When an O atom (bonded to 1 In, 1 Ga and 1 Zn; 2.79 Å from the defect) at an O vacancy holding two H (charge +2; as one H on metal and a hydroxyl; the missing O was bonded to 1 In, 1 Ga and 2 Zn; nearest metals Ga at 1.9 Å, Zn at 2.1 Å, Zn at 2.5 Å, In at 2.6 Å and Ga at 3.5 Å) in amorphous phase of InGaZnO4 (3 K/ps quench) is calculated with DFT (r2SCAN) (remark: not checked against measurements; a learned potential made the glass; includes a lasting rearrangement of the glass; without the cell's charged background, about 0.2 eV higher per unit of positive charge; with the core hole its sign may differ), the initial-state O 1s core-level binding energy shift relative to the O average in the defect-free film is -0.30 eV and the initial-state contribution to the O 1s binding energy shift, referenced to the same atom with no defect present is -0.01 eV.